DFT results

Formula, Symmetry, Case, Theory, Result
orthorhombic WAs2, "Cmc2_1, orthorhombic", "(010) slab, 11.7 Å thick", rev-vdW-DF2, vacuum work function 4.99 eV
Ga2NP, Cm, "neutral Li interstitial, 24-atom cell, from the pure elements", MACE-MPA-0 (machine-learned potential), formation energy E_f -0.40 eV